DFT results

According to DD-RSH-CAM, copper on the carbon site (Cu<sub>C</sub>) in 3C-SiC (space group F-43m, no. 216) has a distance between Cu and its nearest neighbor C in the +3 charge state of 2.13 angstrom, an off-center displacement of Cu (charge state +3) of 1.35 angstrom, a distance between Cu and its nearest neighbor Si in the +2 charge state of 2.18 angstrom, an off-center displacement of Cu (charge state +2) of 0.22 angstrom, a distance between Cu and its nearest neighbor Si in the +1 charge state of 2.12 angstrom and an off-center displacement of Cu (charge state +1) of 0.26 angstrom.